{"compound": "Sr₂CrNpO₆", "space_group": "#87", "method": "HSE06", "computed minimum direct band gap [eV]": 3.13}